{"compound": "ordered Hf0.5Zr0.5Br2Cl2", "space_group": "P2, no. 3", "method": "PBE+D3(BJ)", "remark": "doubtful", "CBM effective mass [m_e]": 4.28}